DFT results

Calculations on the Ni_Nb (q = 0) defect (14-fold site) in Nb3 Ni2 (space group I4/mmm) (periodic cell with 25 atoms) with PBEsol yield an electronic density of states near the Fermi level (within about 0.4 eV) of 1.014 states/eV per atom.